{"formula": "copper arsenide CuAs₂", "sg": "Pnnm", "case": "(100) surface, 4.7 Å thin film", "xc": "PW91", "density of states N(E) averaged over approximately EF ± 0.2 eV [states/eV per atom]": 0.696}
{"formula": "Nb₂AsP", "sg": "Imm2", "xc": "PW91", "remark": "doubtful", "density of states N(E) averaged over approximately EF ± 0.2 eV [states/eV per atom]": 0.174, "Fermi velocity averaged over the Fermi surface [10⁵ m/s]": 3.101}
{"formula": "Pd-Ni compound PdNi₅", "sg": "C2/m", "case": "(100) surface, 6.2 Å thin film", "xc": "GGA-PBE", "density of states N(E) averaged over approximately EF ± 0.2 eV [states/eV per atom]": 1.940, "near-EF spin polarization [%]": -84.38, "largest local magnetic moment (spin contribution) [μ_B]": 0.757}
{"formula": "rutile VO2", "sg": "P42/mnm", "case": "(100) surface, 9.1 Å film", "xc": "GGA-PBEsol", "density of states N(E) averaged over approximately EF ± 0.2 eV [states/eV per atom]": 0.411, "near-EF spin polarization [%]": 90.19, "largest local magnetic moment (spin contribution) [μ_B]": 1.313}
{"formula": "SrPtGe3", "sg": "I4mm", "case": "(100) surface, 6.7 Å film", "xc": "r2SCAN meta-GGA", "density of states N(E) averaged over approximately EF ± 0.2 eV [states/eV per atom]": 0.428}
{"formula": "C54 TiSi2", "sg": "Fddd", "case": "(100) surface, 4.8 Å film", "xc": "DFT-LDA", "density of states N(E) averaged over approximately EF ± 0.2 eV [states/eV per atom]": 0.642}
{"formula": "Bi₂O₂Te", "sg": "I4/mmm", "xc": "PBE+D4", "density of states N(E) averaged over approximately EF ± 0.2 eV [states/eV per atom]": 0.038}
{"formula": "indium antimonide InSb", "case": "(100) slab, t ≈ 12 Å, outermost Sb atoms replaced with N", "xc": "DFT-LDA", "remark": "doubtful", "density of states N(E) averaged over approximately EF ± 0.2 eV [states/eV per atom]": 0.299}
{"formula": "niobium sulfide NbS₂", "sg": "P6₃/mmc", "xc": "LDA (VWN)", "density of states N(E) averaged over approximately EF ± 0.2 eV [states/eV per atom]": 0.851}
{"formula": "Ag (101̄1)", "sg": "R3̄m", "case": "12.3 Å thin film", "xc": "GGA-PBE", "density of states N(E) averaged over approximately EF ± 0.2 eV [states/eV per atom]": 0.267}
{"formula": "C16 Zr₂Ni (101)", "sg": "I4/mcm", "case": "4.0 Å thin film", "xc": "DFT-LDA", "density of states N(E) averaged over approximately EF ± 0.2 eV [states/eV per atom]": 1.262}
{"formula": "ZrC", "case": "(110) film, about 8 Å thick, with Ti for the outermost Zr", "xc": "GGA-PBEsol", "density of states N(E) averaged over approximately EF ± 0.2 eV [states/eV per atom]": 0.581}
{"formula": "Sb", "case": "(0001) slab, ~7 Å thick", "xc": "PW91", "remark": "doubtful", "density of states N(E) averaged over approximately EF ± 0.2 eV [states/eV per atom]": 0.077}
{"formula": "L12 MgAg₃", "xc": "r2SCAN+D4", "density of states N(E) averaged over approximately EF ± 0.2 eV [states/eV per atom]": 0.276, "Fermi velocity averaged over the Fermi surface [10⁵ m/s]": 12.79}
{"formula": "TiSnS4", "sg": "C2/m", "case": "sheet, 2 layers", "xc": "DFT-LDA", "remark": "doubtful", "density of states N(E) averaged over approximately EF ± 0.2 eV [states/eV per atom]": 0.177}
{"formula": "titanium tantalum aluminum carbide TiTaAlC", "sg": "P3̄m1", "xc": "GGA-PBE", "density of states N(E) averaged over approximately EF ± 0.2 eV [states/eV per atom]": 0.279}
{"formula": "Ta-W-Mo compound Ta₂WMo₂", "sg": "Cm", "case": "(010) surface, 6.8 Å thin film", "xc": "GGA-PBE", "density of states N(E) averaged over approximately EF ± 0.2 eV [states/eV per atom]": 0.977}
{"formula": "tungsten molybdenum silicide WMoSi₄", "sg": "P4/mmm", "xc": "optB88-vdW", "density of states N(E) averaged over approximately EF ± 0.2 eV [states/eV per atom]": 0.086}
{"formula": "Co", "case": "(0001) slab, t ≈ 8 Å, outermost Co atoms replaced with Ni", "xc": "GGA-PBE", "density of states N(E) averaged over approximately EF ± 0.2 eV [states/eV per atom]": 1.047, "near-EF spin polarization [%]": -69.09, "largest local magnetic moment (spin contribution) [μ_B]": 1.696}
{"formula": "Fe-Co-Pd-Ni compound Fe₃CoPdNi", "sg": "Amm2", "xc": "GGA-PBEsol", "density of states N(E) averaged over approximately EF ± 0.2 eV [states/eV per atom]": 0.858, "near-EF spin polarization [%]": -53.03, "largest local magnetic moment (spin contribution) [μ_B]": 2.772}
{"formula": "AuCu2", "sg": "P-3m1", "case": "(11-20) surface, 5.4 Å film", "xc": "GGA-PBE", "density of states N(E) averaged over approximately EF ± 0.2 eV [states/eV per atom]": 0.390}
{"formula": "B2 AuMg", "sg": "Pm3̄m", "xc": "PBE+D3", "density of states N(E) averaged over approximately EF ± 0.2 eV [states/eV per atom]": 0.254, "Fermi velocity averaged over the Fermi surface [10⁵ m/s]": 14.05}
{"formula": "rock-salt InP (110)", "sg": "Fm3̄m", "case": "7.7 Å thin film", "xc": "rev-vdW-DF2", "density of states N(E) averaged over approximately EF ± 0.2 eV [states/eV per atom]": 0.345}
{"formula": "Ca-In compound Ca₂In", "sg": "Pnma", "case": "(010) surface, 5.3 Å thin film", "xc": "r2SCAN meta-GGA", "remark": "doubtful", "density of states N(E) averaged over approximately EF ± 0.2 eV [states/eV per atom]": 0.578}